Mg1 O1, thin film exposing the (110) face, roughly 12 Å in thickness, outermost Mg sites occupied by Co by DFT (PBEsol) → N(E) within ~0.2 eV of E_F 0.325 states/eV per atom, spin polarization near the Fermi level -99.97 %, largest single-site spin moment (m_max) 2.317 μ_B
Cu2 Nb1 Ti1 in P2/m, No. 10 by DFT (PBE) → N(E) within ~0.2 eV of E_F 0.809 states/eV per atom
La1 Sc1 Te1 in P4/nmm, No. 129, (100) surface, 4.4 Å thick by r2SCAN meta-GGA → N(E) within ~0.2 eV of E_F 1.405 states/eV per atom
L12 Au3Cu, (111) surface, 9.2 Å thick by SCAN → N(E) within ~0.2 eV of E_F 0.229 states/eV per atom
L10 IrV in P4/mmm, No. 123, (110) surface, 11.5 Å thick by DFT (PBE) → N(E) within ~0.2 eV of E_F 1.084 states/eV per atom
Zr2Ag in I4/mmm, (001) surface, 6.0 Å film by PW91 → N(E) within ~0.2 eV of E_F 1.749 states/eV per atom
B2 Co1 Ni1 in Amm2, No. 38, (010) surface, 5.7 Å thick by DFT (PBE) → N(E) within ~0.2 eV of E_F 0.666 states/eV per atom
N4 Ti3 Zr1 in R-3m, No. 166, (11-20) surface, 6.1 Å thick by r2SCAN meta-GGA → N(E) within ~0.2 eV of E_F 0.482 states/eV per atom
half-Heusler MgCuSn, (110) surface, 8.7 Å thick by rev-vdW-DF2 (remark: doubtful) → N(E) within ~0.2 eV of E_F 0.552 states/eV per atom
Cr1 P2 V1 in Imm2, No. 44, (010) surface, 9.4 Å thick by DFT (PBE) (remark: doubtful) → N(E) within ~0.2 eV of E_F 0.825 states/eV per atom
Fe1 Sb2 in Pnnm, No. 58, (010) surface, 9.6 Å thick by DFT (PBE) (remark: doubtful) → N(E) within ~0.2 eV of E_F 0.789 states/eV per atom
Ir1 Pt1 Si2 in P21/m, No. 11, (010) surface, 7.2 Å thick by DFT (PBE) → N(E) within ~0.2 eV of E_F 0.431 states/eV per atom
Ir1 Ru1 in R-3m, No. 166, (11-20) surface, 9.5 Å thick by DFT (PBEsol) → N(E) within ~0.2 eV of E_F 1.295 states/eV per atom
Ag1 In1 Na1 Y1, thin film exposing the (110) face, roughly 8 Å in thickness, outermost In sites occupied by Zn by r2SCAN meta-GGA → N(E) within ~0.2 eV of E_F 0.789 states/eV per atom
Ge1 Ir1 Pt1 Si1 in Pmn21, No. 31, (100) surface, 7.2 Å thick by DFT (PBEsol) → N(E) within ~0.2 eV of E_F 0.530 states/eV per atom
AuInSn in P3m1, (11-20) surface, 3.7 Å film by DFT (PBE) → N(E) within ~0.2 eV of E_F 0.643 states/eV per atom
CuPbO2 in P4mm, sheet, 1 layer by DFT-LDA → N(E) within ~0.2 eV of E_F 0.233 states/eV per atom
Ca2AgGa in Amm2, (010) surface, 8.2 Å film by DFT (PBEsol) → N(E) within ~0.2 eV of E_F 0.857 states/eV per atom
AuCu3-type LaBi3, (111) surface, 8.7 Å thick by r2SCAN meta-GGA → N(E) within ~0.2 eV of E_F 0.495 states/eV per atom
Ba1 Ni1 S2 in P4/nmm, No. 129, (100) surface, 4.4 Å thick by DFT (PBE) → N(E) within ~0.2 eV of E_F 0.638 states/eV per atom
Ni1 Si1 in Pmmn, No. 59 by r2SCAN+rVV10 → N(E) within ~0.2 eV of E_F 0.258 states/eV per atom, mean Fermi velocity ⟨v_F⟩ 6.053 10⁵ m/s
Ge2 Si2 Ta1 W1 in C2/m, No. 12, (100) surface, 4.1 Å thick by DFT (PBE) → N(E) within ~0.2 eV of E_F 0.877 states/eV per atom
Mo1 W1 in Cmmm, No. 65, (100) surface, 9.4 Å thick by WC → N(E) within ~0.2 eV of E_F 0.970 states/eV per atom
Ta1 Te4 W1 in Cm, No. 8 by r2SCAN meta-GGA → N(E) within ~0.2 eV of E_F 0.451 states/eV per atom